Simulation summary

1. SrCr2C2 in I4/mmm: HISS (remark: doubtful) volume per atom 15 Å³/atom
2. disodium cyanamide in C2/m, monoclinic: HSE06 hybrid DFT lattice parameter along the a axis 5.016 angstrom, lattice parameter b 4.988 angstrom, unit cell dimension c 5.627 angstrom, calculated density 2.175 g/cm^3, average nearest-neighbour interatomic distance 1.701 angstrom, interaxial angle β in the conventional cell 111.1 degrees
3. Gd$_{2}$Mn$_{2}$Si$_{5}$Ge in Amm2, orthorhombic: PET-OMat-S (machine-learned potential) formation energy from the elements -0.5 eV/atom
4. Cs$_{2}$Mg$_{2}$Au$_{2}$SeS$_{3}$ in Cm, monoclinic: DFT (PBEsol) (remark: doubtful) hole conductivity effective mass (directional harmonic mean) 0.449 m_0
5. IGZO in R3m, rhombohedral, (0001) in-plane biaxial strain of +1%: r2SCAN meta-GGA lattice parameter along the a axis 3.352 angstrom, unit cell dimension c 25.56 angstrom, calculated density 6.287 g/cm^3, average nearest-neighbour interatomic distance 1.990 angstrom, minimum distance from O to its nearest neighbors 1.936 angstrom, first-shell O bond distance (max.) 2.207 angstrom; vs experimental value: InGaZnO4 (amorphous): density 5.9 g/cm³ (film, X-ray reflectivity)
6. Ba2In6BiSb in Amm2: vdW-DF2 formation energy from the elements -0.4 eV/atom
7. HgSnSbBi in R3m, rhombohedral: DFT (PBEsol) (remark: without LO-TO splitting) highest phonon wavenumber at q = 0 (without LO–TO splitting) 155 cm-1
8. HfTiZr$_{2}$N in Pmmm, orthorhombic: r2SCAN meta-GGA (remark: doubtful) frequency of the highest optical mode at Γ in the computed cell 545.9 cm-1
9. PtSi2 in Cmce, on the lattice of NiSi2: r2SCAN meta-GGA electron-phonon mass enhancement parameter λ 0.383, electron mean free path at 300 K 10.37 nm
10. MgNa2SiTe4 in I-42m, tetragonal, constrained to the Na2MgSiSe4 lattice: vdW-DF2 minimum optical phonon frequency ω$_{min}$ at the Γ point (imaginary modes negative) 69.35 cm-1
11. Rb$_{2}$CdF$_{2}$I$_{2}$ in I4/mmm, tetragonal: rev-vdW-DF2 computed bandgap energy 2.2 eV
12. Cu$_{3}$AsS$_{4}$ in I$\bar{4}$2m, tetragonal, +3% [100] uniaxial strain: HSE03 strain-induced change in total energy 2.982 meV atom⁻¹, uniaxial stress σ (positive in tension) 1.757 GPa